According to r2SCAN, tetragonal LaPbO₂Cl [I4mm] has a ΔHf of -2.62 eV/atom. According to r2SCAN, hexagonal AgPdH₃ [P6₃/mmc] has a bulk modulus B of 78 GPa. At the r2SCAN level, monoclinic Sr₂ZnCd₃Ge₂Si₂ [C2] shows a mean atomic volume of 22.3 Å³ per atom. According to PET-OMat-S (machine-learned potential), tetragonal Fe₆SbSi [P4/mmm] (remark: without LO-TO splitting) has a top zone-centre optical mode of 321 cm-1. According to r2SCAN, triclinic CaBr₃ [P-1] (with the lattice vectors of SrBr₃) has a lowest zone-centre optic mode frequency (negative when imaginary) of 27.04 cm-1, a mean high-frequency relative permittivity of 3.860 and a long-wavelength refractive index n∞ averaged over polarisation directions of 1.965. At the TASK level, cubic Hf₄Au₄InGa₃ [P-43m] shows a computed lowest direct bandgap of 0.803 eV. According to r2SCAN, orthorhombic GaAlNSb [Pmn2₁] (remark: doubtful: it relaxed to a cell whose proportions differ from the given one's by over 8%) has a mean atomic volume of 19.4 Å³ per atom. According to r²SCAN+D3(BJ), orthorhombic InGaS₂Se [Cmc2₁] has a lattice parameter a of 3.846 angstrom, a unit cell dimension b of 19.53 angstrom, a cell parameter along the c axis of 6.212 angstrom, a volumetric mass density of 4.663 g cm⁻³, an avg. NN distance rNN of 2.352 angstrom and a d_min(S–first shell) of 2.230 angstrom. According to r2SCAN, rhombohedral CoPtF₆ [R-3] (remark: without LO-TO splitting) has a top zone-centre optical mode of 558 cm-1. At the MACE-MPA-0 (machine-learned potential) level, hexagonal Hf₄AlB₂Te [P-6m2] (remark: without LO-TO splitting) shows a top zone-centre optical mode of 424 cm-1. At the r²SCAN+D3(BJ) level, monoclinic ScBr₂I [C2/m] shows a hole conductivity effective mass (directional harmonic mean) of 0.749 m_0. At the PBE0 level, trigonal In₃AlN₃P [P3m1] (remark: doubtful: the run may have ended in a false, metastable or unconverged electronic or spin state) shows a computed lowest direct bandgap of 0.357 eV. According to PBEsol, Cs3RbN6I2 [P4] (remark: without LO-TO splitting) has a top zone-centre optical mode of 2089 cm-1. According to N12, rhombohedral NaGeP [R3m] has a θD from elastic constants of 348.1 K. According to r2SCAN, rhombohedral KTlI₂ [R3m] has a hole conductivity effective mass (directional harmonic mean) of 1.309 m_0. At the HSE12s level, CaSc2Ir3 [P4/mmm] shows a bulk modulus B of 140 GPa.